atomic fluorine on the bare Ag(111) surface, coverage of 0.87 nm⁻²
functional: rev-vdW-DF2
shortest bond from adsorbate F to surface Ag: 2.32 Å